formula; space group; case; functional; remark; result
Sc2VN3; -; film, in (10-10) orientation,, slab thickness ca. 8 Å, Miller indices {211} in the underlying cubic lattice, Lu substitution at the outermost Sc positions; rev-vdW-DF2; -; theoretical E_gap 0.0 eV
In2SeS; P-6m2; -; PBE+D3(BJ); -; "GH 16.62 GPa; aggregate Young's modulus Y (VRH) 41.98 GPa; single-crystal elastic constant C11 70.40 GPa; single-crystal elastic constant C12 24.65 GPa"
(001)-oriented W5Mo2 surface; No. 12; thickness t = 15.8 Å; optB88-vdW; doubtful: it includes the strain energy of another functional's geometry; surface energy γ 3.6 J/m²
IrPdGe; P4/nmm; (100) surface, 9.7 Å film; GGA-PBEsol; doubtful: it includes the strain energy of another functional's geometry; surface energy γ 1.6 J/m²
(11-20)-oriented MgZnSe2 surface; No. 160; thickness t = 16.6 Å; HSE06@PBE; -; theoretical minimum direct energy gap 2.834 eV
Zr2CN; No. 166; -; LDA; -; density of states N(E) averaged over approximately EF ± 0.4 eV 0.250 states/eV per atom
(010)-oriented Sb2SSeTe surface; No. 11; thickness t = 8.1 Å; rVV10; -; CBM depth below vacuum 3.9 eV
W3MoGeSi7; No. 25; neutral Va_Si center (site 4 of 5), 24-site supercell; GGA-PBEsol; -; density of states N(E) averaged over approximately EF ± 0.4 eV 0.345 states/eV per atom